Calculated properties

| Compound | Space group | Case | Functional | Remark | Energy of formation [eV/atom] |
|---|---|---|---|---|---|
| NaBiTe2 | R3m | - | LDA | doubtful: it includes the strain energy of another functional's geometry | -0.29 |
| TaIrSi | Pnma | - | PBE | - | -0.80 |
| YNbO₄ | P2₁ | - | PBEsol | doubtful: it includes the strain energy of another functional's geometry | -3.19 |
| PbSi₄C₄Sn | R3m | two-dimensional (2D) nanosheet, 1 monolayer | rev-vdW-DF2 | - | -0.04 |
| AlNbTe₄ | P2/m | - | SCAN | doubtful: it includes the strain energy of another functional's geometry | -0.32 |
| GaAl2P2As | Cm | - | PBE+D3(BJ) | doubtful: it includes the strain energy of another functional's geometry | -0.50 |
| Zr2Ti2S5Se3 | - | sheet | r2SCAN | doubtful: it includes the strain energy of another functional's geometry | -1.54 |
| AlIn₅Te₃Se₃ | - | two-dimensional (2D) nanosheet | r2SCAN | - | -0.57 |